Simulation summary

Task: estimate the r2SCAN with the RPA's correction result for the neutral Vac<sub>Al</sub> defect in PtCu<sub>5</sub>Al<sub>2</sub> (P-4m2).
Answer: energy of a vacancy of Al with the RPA's correction 2.18 eV